Computed values

crystal; space group; system; theory; remark; result
C in place of one Si atom 4.6 Å below the Si-terminated NiSi2(111) surface; -; C relaxes off the site; rev-vdW-DF2; "this method missed its lab check on pure metals; a whole plane shifted sideways, so it may depend on the slab's size"; E_sub (C from CH4(g) − 2 H2(g), Si to Si(s)) 4.83 eV
EtSH adsorbed on dried amorphous SiO2, with strained, exposed Si and 1.4 free OH per nm²; -; coverage 0.69 per nm², reacted: split into C2H5S (on Si) and H (on O), 1 S-H bond opened; HSE06-D3//r2SCAN+rVV10; "the same calculation in r2SCAN+rVV10 missed its lab check; one small patch, and a learned potential made the glass; the surface is metastable, as it has a lower form; other products may be lower"; ΔE_ads, reactive, from the gas phase (exothermic < 0) -1.32 eV
the first transition state in the aqueous cleavage of the Si-O bond of Si(OH)2F-OSiH3 (a cluster model of SiO2) by HF with H3PO4; -; "3 further explicit waters, etchant at 1 mol/L, its parts already together, associative path; at this point: Si-F forms"; ωB97M-V/SMD//B3LYP-D4; -; "WBI of the Si–O bond to the leaving group 0.76; IAO charge on the central Si atom 1.98 e; IAO charge on the leaving O -1.01 e; WBI(Si–F, forming) 0.15"
Ru(0001), with a quarter layer of O in hcp hollows (2×2); -; aniline adsorbed, 1.01 nm² cell; transition-state theory on optB88-vdW//r2SCAN+rVV10; not checked against measurements; "Ea(molecular desorption, 250 °C) in the Arrhenius rate law 1.52 eV; log10[k_des,mol (s⁻¹)] at 150 °C -0.2; log10[k_des,mol (s⁻¹)] at 250 °C 3.2; log10[k_des,mol (s⁻¹)] at 350 °C 5.6; log10[k_des,mol (s⁻¹)] at 450 °C 7.3"
gallium mononitride; -; pair made of interstitial hydrogen and scandium replacing gallium, N↑ − N↓ equivalent to 1 μB at q = 0 and 0 μB at q = -1; HISS; "one charge is never the lowest (negative U); the pair isn't bound at some charges; such barriers missed their lab check, and real ones can be far lower"; "ΔEb for electron capture, q = 0 (classical, from potential energy curves along the configuration coordinate) 0.15 eV; Marcus barrier height for electron trapping at the defect with charge 0 0.26 eV; classical activation energy for hole capture at charge -1, from the CC diagram 0.50 eV; nonradiative hole capture barrier in the Marcus approximation, charge state -1 before capture 0.15 eV"
N on Si's site near the interface of HfO2/SiO2 on Si0.75Ge0.25(001) strained to Si; -; d = 2.7 Å into Si0.75Ge0.25, measured from interface 1 (SiO2 on the upper (001) face of Si0.75Ge0.25); r2SCAN; "one site in one model; the same calculation in HSE06 missed its lab check"; 0/-1 trap level above the Si0.75Ge0.25 valence band edge 0.33 eV
bare C54-phase TiSi2(001); -; "reaction Ru(tmm)(CO)3 → Ru(tmm)(CO)2* + CO* (Ru(tmm)(CO)3 = tricarbonyl(trimethylenemethane)ruthenium) at a full inhibitor layer of acetylacetone (enol) (bound by Hacac → C5H7O2* + H*; 2.6 per nm²), less one molecule per cell,, 10 Pa gas pressure, 1.57 nm² cell"; transition-state theory on rev-vdW-DF2//r2SCAN+rVV10; "not checked against measurements; from a constrained structure, not a true saddle; other bonds change too; the inhibitors move aside, over an unknown barrier; the slab has a lower form; with estimated vibrations"; decadic logarithm of the reverse reaction rate constant, k in s⁻¹, at 250 °C 5.8
amorphous InGaZnO4 with 6.9 OH per nm²; -; O atom (bonded to C, and to Ga of the surface) of intact adsorbed HCOOH, coverage 0.86 per nm²; r2SCAN ΔSCF on r2SCAN+rVV10 geometries; "not checked against measurements; one small patch, and a learned potential made the glass; the surface is metastable, as it has a lower form"; "O 1s binding energy minus that of O bonded to C in gaseous HCOOH -1.54 eV; initial-state contribution to the O 1s core-level shift relative to O bonded to C in gas-phase HCOOH 0.34 eV; screening contribution to the O 1s binding energy shift with respect to O bound to C in gaseous HCOOH -1.88 eV"
[Ni(C7H6N2)(H2O)5]2+ (solvent: water); -; "octahedral, triplet, ligand bound by 1 ring N, protonated at ring N; ligand, in any protonation state: benzimidazole"; ωB97M-V/SMD//B3LYP-D4 with no outer waters; -; "Ni–N(ring) WBI 0.25; minimum nickel–water Wiberg bond index 0.15; max. WBI(Ni–OH2) 0.16"
hydroxylated (001) surface of monoclinic HfO2 with 7.6 bridging OH groups per nm²; -; "band of the bend of OH bonded to two Hf (the 3rd highest in wavenumber of 5 such; 4 modes per cell) at the reacting site after the step O-H* + HfCl4 → O-HfCl3* + HCl, cell area 1.1 nm²"; r2SCAN+rVV10; "not checked against measurements; the product may have lower forms"; out-of-plane IR intensity per cell 13 km/mol
a-Si3N4 with 4.3 NH2/nm² and 4.3 NH/nm²; -; "tricarbonyl(2,3-dimethylbutadiene)ruthenium adsorbed on a full inhibitor layer of acetic acid (bound by AcOH + NH2* → C2H3O2* + NH3; 4.3 per nm²), less one molecule per cell,, 1.16 nm² supercell"; transition-state theory on ωB97M-V//r2SCAN+rVV10; "not checked against measurements; one patch of a glass that a learned potential made; the slab has a lower form; with estimated vibrations"; "Ea(molecular desorption, 250 °C) in the Arrhenius rate law 0.71 eV; log10[k_des,mol (s⁻¹)] at 150 °C 10.0; log10[k_des,mol (s⁻¹)] at 250 °C 11.6; log10[k_des,mol (s⁻¹)] at 350 °C 12.7"
Si(100)-(2×1), with one H on each dimer atom; -; band of the Si-H stretch of SiH bonded to three Si (2 modes per cell) at the reacting site before the step Si-H* + SiMe3Cl → Si-SiMe3* + HCl, 1.2 nm² cell; PBEsol; not checked against measurements; out-of-plane IR intensity per cell 28 km/mol
MoF_ads → Mo_ads + F_ads on the (321) surface of molybdenum; -; -; rev-vdW-DF2; this method missed its lab check; activation energy (Ea) relative to the adsorbed reactant state 0.36 eV
clean Ir(111) surface; -; "surface Ir atom (bonded to 9 Ir, and to W of the adsorbate; level with the adsorbate-free surface's top heavy atom) beside reacted WCl6 (split into Cl5W (on Ir) and Cl (on Ir)), surface concentration Γ = 0.98 nm⁻²"; r2SCAN ΔSCF on r2SCAN+rVV10 geometries; "its lab check passed, but had no case like this; other products may be lower"; "Ir 4f7/2 core-level binding energy (CLBE, Fermi-level reference, aligned to one measured peak) 60.57 eV; binding energy offset of the iridium 4f7/2 photoemission peak from the substrate's own peak -0.24 eV; initial-state contribution to the Ir 4f7/2 core-level shift relative to the substrate peak -0.39 eV; ΔBE_final(Ir 4f7/2) vs. substrate peak 0.15 eV"
rutile TiO2 with 1 Al for Ti and 1 Ta for Ti in 8 formula units; -; lowest arrangement found, (110) film at 0% biaxial strain, space group Cm, the ideal rutile cell's axes a ≤ b; PBEsol on r2SCAN+rVV10 geometries; "not checked against measurements; for one orientation of the dopants"; "average Born effective charge of Ti along the a axis 5.95 e; avg. Ti Born effective charge (BEC, bb component) 5.95 e; average c-axis Born charge of titanium 6.94 e; average Born effective charge of Al along the a axis 3.60 e; avg. Al Born effective charge (BEC, bb component) 3.60 e; average c-axis Born charge of aluminum 4.21 e"
an O vacancy in a stack of amorphous SiO2 between TiN(001) electrodes with 1.7 more O per nm²; -; 5.8 Å from the electrode's outer plane at interface 1, in the amorphous SiO2, at a site bonded to 2 Si, 8.6×10¹³ per cm²; LAK; "one site in one model; not checked against measurements"; "E^f at EF of the metal electrode, vs. O2 molecules 5.68 eV; energy change for transferring the O from this site into the electrode in place of an inner N, which shifts towards or into the interface (negative when favourable) 3.49 eV; ΔE_scav for O from this site into a N vacancy already present in the electrode (< 0 favourable) 1.16 eV; E(O moved to nearer interface) − E(O at this site) 1.69 eV"
polar orthorhombic (Pca21) Hf0.75Zr0.25O2 with uncompensated vacancies on 1.56% of the O sites; -; stress-free, one quasi-random Hf24Zr8O63 cell, uniform polarization reversal through the tetragonal structure; r2SCAN+rVV10; not checked against measurements; "energy barrier for polarization reversal 71.7 meV per formula unit; energy difference between the reversed and initial states at fixed dopant positions 1.0 meV per formula unit; ½ΔP on switching, c-axis component 54.6 μC/cm²"
Zn in place of one Mo atom 1.7 Å below the Si-terminated hexagonal MoSi2(10-11) surface; -; Zn relaxes off the site; r2SCAN+rVV10 on rescaled rev-vdW-DF2 geometries; the same calculation in rev-vdW-DF2 missed its lab check on pure metals; "formation energy of substitutional Zn on the Mo site (referenced to the elemental solids) 2.11 eV; segregation energy relative to the equivalent site 4.6 Å below the surface (negative if this site is favored) -1.48 eV"
Er-doped tetragonal (P42/nmc) ZrO2 with Er on 6.25% of cation sites and compensating vacancies on 1.56% of O sites; -; 0% biaxial strain relative to the polar phase's (001) plane, lowest-energy orientation for this phase, one Zr30Er2O63 SQS cell; r2SCAN; not checked against measurements; direction-averaged optical permittivity 4.98
silyl-transfer reaction SiCl(CH3)3 + SiH4 → CH3SiCl(CH3)SiH3 + CH4 in the gas phase; -; -; ωB97X-D3(BJ); -; "first reactant's reacting Si–C bond length 1.86 Å; MBO(Si–C) for the reacting bond in the first reactant 1.15; q(Si) (Hirshfeld, reactant 1) 0.39 e; H–Si interatomic distance for the bond undergoing reaction in the second reactant 1.48 Å; MBO of the reacting H–Si bond in reactant 2 0.96"
4H-carborundum; P63mc; gadolinium replacing carbon, Wyckoff 2a site, 4-fold coordinated by Si, mean neighbour distance 1.89 Å; DD-RSH-CAM; "a charge may not be stable; an unsure finite-size correction; this method missed its lab check; 4f levels left out"; "(+5/+4) thermodynamic transition level above the valence band edge 0.16 eV; (+5/+4) thermodynamic transition level below the conduction band edge 3.18 eV"
gas-phase dissociation AsEt2 → AsEt + C2H5; -; -; PBE0-D3(BJ)//ωB97X-D3(BJ); not checked against measurements; bond dissociation energy D_0 2.39 eV
isolated Li atom on free-standing monolayer h-BN with a four-atom hole (one N and its 3 neighbours) passivated by one H on each of its 6 rim atoms; -; -; RPBE on r2SCAN+rVV10 geometries; not checked against measurements; cross-layer diffusion barrier starting at the landing site 0.53 eV
single He atom on freestanding graphene with a pore formed by removing one C₆ ring and replacing the 6 edge atoms with N; -; -; rev-vdW-DF2 on r2SCAN+rVV10 geometries; r2SCAN+rVV10 missed its lab check on the few such cases measured; physisorption energy E_phys (negative if exothermic) -0.025 eV
wet-etch step in which aqueous F⁻ breaks the Si-Cl bond of Si(SiH3)3-Cl (a model cluster for silicon previously etched with a halogen); -; 2 additional explicit water molecules, 1 M etchant, associative mechanism; r2SCAN-D4/SMD//B3LYP-D4; "this method missed its lab check; rough, as its top isn't a saddle"; "activation free energy at 25 °C (largest rise from the reactants or any earlier minimum) 41.3 kJ mol⁻¹; log10 of the per-bond transition state theory rate in s⁻¹ at 25 °C in 1 M etchant 5.6"
the reaction SiCl2I2* → SiCl2I* + I* on Si-terminated TaSi2(10-12); -; -; r2SCAN+rVV10//rev-vdW-DF2; the same calculation in rev-vdW-DF2 missed its lab check; "activation energy (Ea) relative to the adsorbed reactant state 0.22 eV; transition-state level on the energy profile, with the gas-phase reactant as zero -0.35 eV"
non-crystalline In–Ga–Zn oxide with [In]:[Ga]:[Zn] = 2:1:1; -; "Ga atom (bonded to 4 O; 2.84 Å from the defect) at an O vacancy (charge 0; the missing O was bonded to 2 In and 1 Ga; nearest metals In at 1.6 Å, In at 1.8 Å, In at 2.7 Å, Ga at 2.8 Å and Ga at 3.4 Å)"; r2SCAN; "not checked against measurements; a learned potential made the glass; with the core hole its sign may differ"; "Ga 1s binding energy shift without final-state effects, relative to the Ga average in the defect-free film 0.16 eV; initial-state Ga 1s core-level binding energy shift relative to the same atom in the defect-free structure 0.46 eV"
aluminium nitride; -; tin replacing aluminum, direction-averaged, q = -1, n_def = 1e20 cm⁻³, carrier-phonon scattering not included; PBEsol (partly with r2SCAN force constants) + T-matrix and Boltzmann transport; "the same calculation in r2SCAN missed its lab check on dopants that give free carriers; the defect's scattering is probably a little low"; "lattice thermal conductivity reduction at 300 K 72 %; increase in thermal resistivity at 300 K 8.3 m K/kW"
S at the coincidence boundary between Mo (110) and TiN (001); -; 1 solute per 0.84 nm², 12:10 surface unit cell match, twist angle 26.2°, TiN strain -1.9% and -4.1%; PBEsol; "the same calculation in r2SCAN missed its lab check; an idealized interface, with no sites tried inside the TiN; the fracture surfaces are metastable"; Rice-Wang ΔW_sep per solute, solute retained on the cleaved Mo surface (< 0 embrittling) -1.26 eV
neutral Si–N hydrolysis of Si(NHSiH3)2(OH)-NHSiH3 (Si3N4 cluster model) in water; -; direct pathway with no adduct intermediate, in pure water, 3 extra water molecules treated explicitly; r2SCAN-D4/SMD//B3LYP-D4; "this method missed its lab check; ωB97M-V's Si-N barriers are far below those from measured etch rates"; "activation free energy at 25 °C (largest rise from the reactants or any earlier minimum) 91.6 kJ mol⁻¹; log10 k (Eyring, per bond, k in s⁻¹, 25 °C, pure water) -3.3"
tetragonal perovskite barium metatitanate; -; niobium replacing titanium; r2SCAN; the perfect host is probably unstable at 0 K; net atomic charge of Nb from Bader analysis, defect charge state +1 2.82 e
bixbyite-structure In2O3(111) surface hydroxylated with 3.4 bridge-bonded OH per nm²; -; reaction O-H* + Ti(OiPr)4 → O-Ti(OiPr)3* + iPrOH (first ligand exchange), 1.78 nm² surface cell; rev-vdW-DF2//r2SCAN+rVV10; r2SCAN+rVV10 missed its lab check on barriers; "energy barrier measured from the adsorbed state 0.42 eV; apparent barrier referenced to separated reactants -1.35 eV; reverse barrier from the adsorbed products 0.92 eV; overall kinetic barrier for reaction and desorption (largest cumulative climb between any state and a later one) 1.28 eV"